Calculated properties

Q: What does r2SCAN+rVV10 give for a shorted capacitor of tetragonal (P4mm) PbZr0.5Ti0.5O3 (001) between Ag(001) electrodes (17 cation planes thick, ending in (Zr,Ti)O2, ordered alloy, fcc Ag strained to fit the film, abrupt single-domain model) (remark: not checked against measurements; sensitive to the k-mesh; a band edge is near the Fermi level in r2SCAN+rVV10, so carriers may spill into the film)?
A: The electric displacement field in the film's middle is 70.4 μC/cm².

Task: estimate the r2SCAN+rVV10 result for a wurtzite-type Al0.67Sc0.33N(0001) capacitor with N-terminated VN(111) electrodes at zero bias (8-cation-layer film, minority cations ordered in zigzag chains, NaCl-type VN electrodes strained to the film's lattice, monodomain, sharp interfaces) (remark: not checked against measurements; an electrode reconstructed; sensitive to spin).
Answer: electric displacement field in the film's middle 104.4 μC/cm²

Q: What does r2SCAN+rVV10 give for a shorted capacitor of tetragonal (P4mm) PbTiO3 (001) between SrO-ended SrRuO3(001) electrodes (17 cation planes thick, ending in TiO2, at -3% biaxial strain, cubic perovskite SrRuO3 strained to fit the film, abrupt single-domain model) (remark: not checked against measurements; sensitive to spin; carriers spilled into the film in r2SCAN+rVV10, so barriers and fields reflect a pinned band edge, not the interface)?
A: The electric displacement field in the film's middle is 88.7 μC/cm².

Task: estimate the r2SCAN+rVV10 result for tetragonal (P4mm) KNbO3(001) sandwiched between short-circuited Ag(001) electrodes (17 cation planes thick, ending in NbO2, fcc Ag strained to fit the film, abrupt single-domain model, polarity named as it started) (remark: not checked against measurements; the film lost most of its polarization as it relaxed; sensitive to the k-mesh; carriers spilled into the film in r2SCAN+rVV10, so barriers and fields reflect a pinned band edge, not the interface; rough, as the potential in the film isn't linear).
Answer: electric displacement field in the film's middle 9.4 μC/cm²

Task: estimate the r2SCAN+rVV10 result for a shorted capacitor of polar (Pca21) HfO2 (001) between IrAl(110) electrodes (8 cation planes thick, CsCl-type IrAl strained to fit the film, abrupt single-domain model, polarization counted from cubic fluorite) (remark: not checked against measurements; sensitive to the k-mesh).
Answer: electric displacement field in the film's middle 56.4 μC/cm²

Task: estimate the r2SCAN+rVV10 result for a SrRuO3/t-BaTiO3 (P4mm)/SrRuO3 (001) junction with SrO-terminated electrodes at zero bias (short circuit) (17 cation planes with TiO2 outermost, ε_biaxial = -0.6%, SrRuO3 (Pm-3m perovskite) strained to the film's in-plane cell, sharp-interface monodomain model) (remark: not checked against measurements; sensitive to spin).
Answer: electric displacement field in the film's middle 24.6 μC/cm²

Task: estimate the r2SCAN+rVV10 result for a shorted capacitor of polar (Pca21) Hf0.5Zr0.5O2 (001) on W(110) and under Mo(110) (8 cation planes thick, ordered alloy, bcc W and bcc Mo strained to fit the film, abrupt single-domain model, polarization counted from cubic fluorite, polarized away from the top interface) (remark: not checked against measurements; sensitive to the k-mesh).
Answer: electric displacement field in the film's middle 58.4 μC/cm²

Task: estimate the r2SCAN+rVV10 result for a shorted capacitor of wurtzite AlN (0001) between VO2-ended SrVO3(001) electrodes (8 cation planes thick, cubic perovskite SrVO3 strained to fit the film, abrupt single-domain model) (remark: not checked against measurements; an electrode reconstructed; sensitive to spin).
Answer: electric displacement field in the film's middle 126.5 μC/cm²

Task: estimate the r2SCAN+rVV10 result for tetragonal (P4mm) KNbO3(001) sandwiched between short-circuited Al(001) electrodes (16 cation planes thick, ending in NbO2 below and KO above, fcc Al strained to fit the film, abrupt single-domain model, polarized away from the top interface) (remark: not checked against measurements; an electrode reconstructed; sensitive to the k-mesh; carriers spilled into the film in r2SCAN+rVV10, so barriers and fields reflect a pinned band edge, not the interface).
Answer: electric displacement field in the film's middle 27.7 μC/cm²

Task: estimate the r2SCAN+rVV10 result for a wurtzite-type Al0.67Sc0.33N(0001) capacitor with Co-terminated CoAl(001) electrodes at zero bias (8 cation layers thick, ordered alloy with zigzag minority-cation chains, CsCl-type CoAl strained to match the film, abrupt interfaces, single domain) (remark: not checked against measurements; sensitive to spin).
Answer: electric displacement field in the film's middle 94.5 μC/cm²